Rb3SbF6 (R3), -1% biaxial strain in the (0001) plane / DFT (PBEsol) (remark: doubtful) / direction-averaged hole mass mh (harmonic mean): 5.092 m₀
FePt₄Ni₂Pd (Pm, No. 6) / DFT (r2SCAN) / magnetic moment per atom: 0.8 μ_B/atom
L12 Ni₃Sn / SevenNet-l3i5 (machine-learned potential) / polycrystalline shear modulus in the Voigt-Reuss-Hill approximation: 59.21 GPa / Hill Young's modulus EH: 158.4 GPa / elastic stiffness c11: 218.0 GPa / elastic stiffness c12: 134.8 GPa / elastic stiffness c44: 75.01 GPa / Poisson's ratio from the Hill-averaged bulk and shear moduli: 0.338
RhPtNiGa (F-43m) / hybrid DFT (HSE06) / D(E) averaged from about 0.2 eV below to about 0.2 eV above EF: 0.672 states/eV per atom / spin polarization near the Fermi level: -83.73 % / maximum atom-resolved spin moment: 1.115 Bohr magnetons
TlBiSTe (R3m, No. 160), lattice fixed to that of KBiSTe / SevenNet-0 (machine-learned potential) / bulk modulus: 24 GPa
Sr₂HfBiO₆ (P2₁/c, No. 14) / DFT (r2SCAN) / average volume per atom: 15 Å³/atom
HfSnMnN (Cmcm, No. 63) / DFT (LDA) / D(E) averaged from about 0.2 eV below to about 0.2 eV above EF: 0.863 states/eV per atom
Ba₂AlGeP (P2₁/m, No. 11) / rSCAN (remark: doubtful: it includes the strain energy of another functional's geometry) / formation energy: -0.9 eV per atom
Ta₃Ti₃In₂ (I4mm, No. 107) / hybrid DFT (HSE06) / D(E) averaged from about 0.2 eV below to about 0.2 eV above EF: 0.495 states/eV per atom
Ti₂Au₂AlGa (P4̄m2, No. 115) / DFT (PBEsol) / elastic stiffness c13: 107.2 GPa / elastic stiffness c33: 179.2 GPa / elastic stiffness c44: 71.09 GPa / Poisson's ratio from the Hill-averaged bulk and shear moduli: 0.319 / vL (polycrystal): 4.782 km/s / transverse acoustic velocity vT in polycrystalline form: 2.468 km/s
Ta₃W₃Mo₂ (Immm, No. 71) / hybrid DFT (HSE06) / D(E) averaged from about 0.2 eV below to about 0.2 eV above EF: 0.428 states/eV per atom
FeWCl₇ (P1, No. 1) / r2SCAN+D3(BJ) / D_calc: 3.658 g/cc / average nearest-neighbor distance: 2.236 Å / unit cell dimension a: 6.143 Å / b: 7.902 Å / unit-cell parameter c: 9.446 Å / avg. NN distance at the W site (3 neighbors): 2.255 Å
MgHg2ZnS4 (R3m) / DFT (PBEsol) / formation energy: -0.6 eV per atom
SCOC (I4/mmm, No. 139), under uniaxial strain of +3% in the [110] direction, other dimensions fixed / DFT (r2SCAN) / D(E) averaged from about 0.2 eV below to about 0.2 eV above EF: 0.129 states/eV per atom / ΔE vs. the undeformed cell: 7.760 meV atom⁻¹ / uniaxial stress (tension positive): 4.780 GPa
ordered Zr₀.₅Ti₀.₅S₂ (C2/m, No. 12) / DFT (r2SCAN) / D_calc: 3.334 g/cc / average nearest-neighbor distance: 2.406 Å / unit cell dimension a: 11.82 Å / b: 4.969 Å / unit-cell parameter c: 9.936 Å / conventional-cell β: 114.1 °
Hf₄CoNi₃Ge₄ (I4̄2m, No. 121) / DFT (r2SCAN) / D(E) averaged from about 0.4 eV below to about 0.4 eV above EF: 0.581 states/eV per atom